Compound, Space group, System, Theory, Remark, Result
Sn_1 on Ta(110), -, -, transition-state theory on r2SCAN+rVV10, this method missed its lab check on barriers, "surface-diffusion hop rate per path, lowest-barrier direction, 25 °C 5e+07 s⁻¹; surface-diffusion hop rate per path, lowest-barrier direction, 100 °C 4.2e+08 s⁻¹; surface-diffusion hop rate per path, lowest-barrier direction, 250 °C 4.7e+09 s⁻¹; surface-diffusion hop rate per path, lowest-barrier direction, 400 °C 1.8e+10 s⁻¹"
V_C near the nitrided SiO2/4H-SiC interface on the polar faces, -, "6.4 Å into the 4H-SiC from interface 1, the Si face, (0001), of 4H-SiC against nitrided SiO2, at a site bonded to 4 Si", HSE, one site in one model; this method missed its lab check, "vertical charge transition level (charge 0 to -1) above the valence-band maximum of 4H-SiC 3.26 eV; lattice relaxation energy following the vertical 0 → -1 transition 0.52 eV; vertical charge transition level (charge -1 to 0) above the valence-band maximum of 4H-SiC 2.16 eV; lattice relaxation energy following the vertical -1 → 0 transition 0.58 eV; 1D configuration coordinate offset ΔQ, charge states 0/-1 1.7 amu^½ Å"
CH3CH2OH* → CH3CHOH* + H* step on the (0001) facet of Ru precovered with 1.3 DMBD per nm², -, "1.59 nm² cell, dmbd: 2,3-dimethylbutadiene", harmonic transition-state theory on RPBE//rev-vdW-DF2, any barrier to entering the layer is left out, "log10 of the reactive sticking probability at 300 °C, assuming no blocking by the layer -12.3"
the gas-phase dissociation Ti(NHtBu)(OMe)3⁻ → Ti(NHtBu)(OMe)2⁻ + OCH3, -, -, ωB97M-V//ωB97X-D3(BJ), not checked against measurements; a ground state's spin is unsure, D(0 K) 4.45 eV
tungsten disilicide, "I4/mmm, no. 139", "sulfur interstitial migration, fastest direction, in the (001) plane, at 1 bar S2, assuming a dilute solution and no compound formation", PBEsol + harmonic transition-state theory on rescaled r2SCAN geometries and vibrations, not checked against measurements, common logarithm of the permeability coefficient in atoms per metre per second at 100 °C -76.7; common logarithm of the permeability coefficient in atoms per metre per second at 400 °C -34.8; common logarithm of the permeability coefficient in atoms per metre per second at 800 °C -15.4
carbon, "Fd-3m, no. 227", "pair made of magnesium at a substitutional site and beryllium at a substitutional site (MgC–BeC), charge +1, spin 1/2, about Cs symmetry, nucleus: C with 4 C at 1.53 to 1.55 Å, 2.37 Å from the atom with the most spin, mean of 2 alike", r2SCAN on HSE06 geometries, -, N↑ − N↓ in the atom's Voronoi cell 0.031 electrons
amorphous In-Ga-O with In:Ga = 3:1, -, "Ga atom (bonded to 4 O at 1.81 to 1.85 Å), defect-free quenched configuration #5", LAK on r2SCAN geometries, "such values missed their lab check; a learned potential made the glass; the sign means little, as η is near 1", ⁷¹Ga quadrupole coupling C_Q (eQV_zz/h) -12.9 MHz
dissociation AlH(CH3)2* → Al(CH3)2* + H* on the mixed Al/Ni-terminated NiAl(110) surface precovered with 2.4 dmap per nm², -, "1.64 nm² cell, dmap: 1-dimethylamino-2-propoxide", optB88-vdW//rev-vdW-DF2, "the same calculation in rev-vdW-DF2 missed its lab check on clean surfaces' barriers; the layer has a lower arrangement that the search missed; only an estimate, as no saddle converged; it binds differently on the clean surface; the clean surface's cell may differ in width; the top lies below the separated reactants or products", ΔETS relative to the clean surface (gas-phase reference for both) -0.18 eV
amorphous In-Ga-O with In:Ga = 1:5, -, "Ga atom (bonded to 4 O; 2.85 Å from the defect) at interstitial H (charge -1; as a hydroxyl; nearest metals Ga at 2.4 Å, Ga at 2.5 Å, Ga at 2.5 Å, Ga at 2.7 Å and Ga at 2.8 Å)", LAK on r2SCAN geometries, "such values missed their lab check; a learned potential made the glass; metals trap two of the electrons, and in HSE06 such forms are almost never as stable as charge +1", ⁷¹Ga quadrupole coupling C_Q (eQV_zz/h) 12.7 MHz
reaction Ni(tmeda)Cl2* → NiCl2* + tmeda* on Ni/Si-terminated NiSi(111) precovered with 5.2 CH3 per nm², -, "1.54 nm² cell, tmeda: tetramethylethylenediamine", r2SCAN+rVV10//rev-vdW-DF2, "the same calculation in rev-vdW-DF2 missed its lab check on clean surfaces' barriers; the clean surface's value is doubtful; DFT didn't follow the whole path; may be bound too weakly, as this method favours another spin; it binds differently on the clean surface", ΔETS relative to the clean surface (gas-phase reference for both) 2.35 eV
"Ge(100)-(2×1), with one H on each dimer atom", -, "band of the umbrella of CH3 bonded to C (mixed with the wag of CH2 bonded to C and N; one mode per cell) at the reacting site after the step Ge-H* + Hf(NEtMe)4 → Ge-NEtMe* + HfH(NEtMe)3, 1.3 nm² cell", rev-vdW-DF2, not checked against measurements; the product may have lower forms, out-of-plane IR intensity per cell 7.2 km/mol
chlorinated α-Al2O3 (0001) surface with 5.1 terminal Cl and 5.1 bridging OH per nm², -, "reaction O-H* + ZrCl4 → O-ZrCl3* + HCl (first ligand exchange), 1.37 nm² supercell", r2SCAN+rVV10, this method missed its lab check on barriers, energy barrier relative to the adsorbed reactants 1.97 eV; transition-state energy relative to the separated reactants 1.57 eV; reverse activation energy from an intermediate 0.27 eV